Mg5PdAl [P4/mmm], neutral Pd-on-Al antisite, 56-atom cell, from the pure elements
functional: r²SCAN
remark: doubtful
energy of formation: -1.27 eV

SrMg6Au4 [P-6m2], neutral O interstitial, 33-atom cell, from the pure elements
functional: WC
remark: doubtful: it includes the strain energy of another functional's geometry
energy of formation: -3.35 eV